Task: estimate the DFT (r2SCAN) result for US2O9 (P-1).
Answer: effective electron mass at 34° to the c direction 19 mₑ and me* at 4° from b 44 mₑ